r2SCAN+rVV10 gives the etch step (*O)Si(OH)3 + H2O(g) → *OH + Si(OH)4(g) (H2O breaking the last Si-O back bond, with a neighbouring group of the surface as the proton's relay; once the site has reacted with 1 H2O) on amorphous SiO2 with 4.1 OH per nm² (at a site where one Si atom starts bonded to O at 1.61, O at 1.62, O at 1.63, O at 1.64 Å, 1.45 nm² cell) (remark: one patch of a glass that a learned potential made; one site of one small amorphous model; the surface is metastable, as it has a lower form) a QTAIM charge of the reacting Si atom in the transition state of 3.31 e.